{"compound": "scandium aluminate", "space_group": "R-3, no. 148", "system": "V_Sc×, 40 atoms per supercell, pure elements as reference", "method": "DFT-r2SCAN", "remark": "doubtful: it includes the strain energy of another functional's geometry", "formation energy E_f [eV]": 13.36}
{"compound": "ScAl3O6 (scandium aluminum oxide)", "space_group": "R3, no. 146", "system": "F_O (site 1 of 2), 1/24 substitution", "method": "DFT-PBEsol", "calculated max. energy gap near EF [eV]": 5.040, "calculated E_gap (HOMO-LUMO) [eV]": 0.000}
{"compound": "CaMnFeAs2 (calcium manganese iron arsenide)", "space_group": "I-4m2, no. 119", "method": "SevenNet-l3i5 (machine-learned potential)", "remark": "doubtful: it relaxed to a cell whose proportions differ from the given one's by over 8%", "bulk modulus K [GPa]": 75}
{"compound": "Ga2SSe", "space_group": "C2/m, no. 12", "method": "PBE+D3(BJ)", "calculated minimum direct energy gap [eV]": 1.194}